First-principles data

[r2SCAN meta-GGA] hcp Ru(0001) / 14.3 O atoms per nm² / CsCl-type RuAl(110) junction, bottom-up, matched 15:8 in-plane cells, ≤ 2% lattice strain, aligned close-packed directions (remark: an idealized interface; a lower structure may exist): Bader charge of interlayer O, averaged over atoms = -1.64 e, shortest O-Al contact = 1.78 Å, shortest O-Ru contact = 2.07 Å
[r2SCAN meta-GGA] Mo/MoO3/Mo via interface, bcc (110) on both sides, with ≈7 Å of melt-quenched MoO3, best of 3 small samples by total energy, bottom/middle/top order, close-packed rows ∥ close-packed rows (remark: a learned potential made the glass; the film has reacted with the leads): Bader charge of interlayer O, averaged over atoms = -1.15 e, Bader charge of interlayer Mo, averaged over atoms = 1.99 e
[r2SCAN meta-GGA] IrAl(110)/O/IrAl(110) sandwich (CsCl-type IrAl, 3.2 O atoms per nm²), from bottom to top, no twist between close-packed directions (remark: an idealized interface): Bader charge of interlayer O, averaged over atoms = -1.65 e, shortest O-Al contact = 1.87 Å, shortest O-Ir contact = 2.06 Å
[r2SCAN meta-GGA] (111)-oriented Al3Sc–O–Al3Sc sandwich with AuCu3-type leads and 8.1 interlayer atoms per nm², aligned leads with parallel close-packed rows, layers given bottom to top (remark: an idealized interface; a lower structure may exist): Bader charge of interlayer O, averaged over atoms = -1.81 e, shortest O-Al contact = 1.79 Å, shortest O-Sc contact = 2.05 Å
[r2SCAN meta-GGA] NiSi(010)/O/NiSi(010) sandwich (MnP-type NiSi, 28.1 O atoms per nm²), from bottom to top, no twist between close-packed directions (remark: an idealized interface; a lower structure may exist): Bader charge of interlayer O, averaged over atoms = -1.68 e, shortest O-Si contact = 1.60 Å, shortest O-Ni contact = 2.03 Å
[r2SCAN meta-GGA] CsCl-type NiAl(110) / about 10 Å of melt-quenched Ti2ON / CsCl-type NiAl(110) junction, best of 3 small samples by total energy, bottom/middle/top order, close-packed rows ∥ close-packed rows (remark: a learned potential made the glass): Bader charge of interlayer O, averaged over atoms = -1.35 e, Bader charge of interlayer Ti, averaged over atoms = 1.64 e, Bader charge of interlayer N, averaged over atoms = -1.78 e
[r2SCAN meta-GGA] B20 CoSi(001)/O/B20 CoSi(001) junction with 2.6 O atoms/nm², from bottom to top, no twist between close-packed directions (remark: an idealized interface): Bader charge of interlayer O, averaged over atoms = -1.65 e, shortest O-Si contact = 1.69 Å, shortest O-Co contact = 1.97 Å